a-SiO2 with a surface Si-CH3 concentration of 4.1 × 10¹⁴ cm⁻², etch step (*O)2Si(CH3)2 + HF(g) + NH3(g) → (*O)SiF(CH3)2 + *OH + NH3(g) (HF breaking the Si-O back bond, with NH3 as the proton's relay), Si center, neighbors before reaction O (1.64 Å), O (1.65 Å), C (1.84 Å) and C (1.85 Å), scission of the 1.64 Å bond, 1.45 nm² cell / RPBE//r2SCAN+rVV10 (remark: not checked against measurements; one patch of a glass that a learned potential made; one site of one small amorphous model) / co-adsorption energy of both molecules before reaction (negative if bound): -0.51 eV / reaction energy (from the separated reactants to the separated products, at the best site found): -1.57 eV